1. BaCu2Sn2 (P4/nmm, No. 129): r2SCAN-L (remark: doubtful: it includes the strain energy of another functional's geometry) formation energy -0.34 eV per atom
2. TiNiPt2AlGa (Pmm2), Pmm2 order with 100% unlike pairs: DFT (r2SCAN) density 11.60 g/cm³, mean distance to the nearest neighbour 2.575 Å, lattice constant a 3.815 Å, lattice constant b 3.947 Å, lattice constant c 22.57 Å
3. C5Nb2Ta2V (R3m, No. 160), under biaxial strain of +0.75% in the (0001) plane: vdW-DF-C09 density of states within about 0.2 eV of the Fermi level 0.386 states/eV per atom
4. ordered Mg0.25Cd0.5Zn0.25Se (P1, No. 1): SCAN (remark: doubtful: it includes the strain energy of another functional's geometry) formation energy -0.89 eV per atom
5. Zr4RhGa (P4/mcc): N12 density of states within about 0.4 eV of the Fermi level 1.258 states/eV per atom
6. FeCoPt (P63/mmc), at 1.5 GPa: DFT (r2SCAN) net magnetic moment 1.72 μB per atom
7. La2S2Te (Immm, No. 71): hybrid DFT (HSE06) density 4.335 g/cm³, mean distance to the nearest neighbour 2.941 Å, lattice constant a 4.502 Å, lattice constant b 5.503 Å, lattice constant c 14.52 Å, mean distance from the La site to its 6 nearest neighbours 2.994 Å
8. Ag3Pt (Pm-3m, No. 221): hybrid DFT (HSE06) volume 16.8 Å³ per atom